Compound	Case	Functional	Remark	Result
adsorbed TiI4 on unpassivated Si(100) with a p(2×2) buckled-dimer reconstruction	not dissociated, surface concentration 0.85E14 cm-2	RPBE-D3//r2SCAN+rVV10	the same calculation in r2SCAN+rVV10 missed its lab check; at best metastable, as a reacted form is lower in r2SCAN+rVV10	E_slab+ads − E_slab − E_ads,free -2.29 eV
aqueous-phase Ge–Ge cleavage reaction of GeH(OH)2-GeH3 (a cluster model for Ge) with F⁻	3 additional explicit H₂O, etchant at 1 mol L⁻¹, associative reaction path	LC-ωPBE-D3(BJ)/SMD//B3LYP-D4	this method missed its lab check; ωB97M-V's barriers for Ge and SiGe are far above those from measured etch rates	activation free energy at 25 °C (largest rise from the reactants or any earlier minimum) 135.3 kJ mol⁻¹; log10 of the Eyring rate constant per bond (s⁻¹) at 25 °C and 1 M etchant -10.9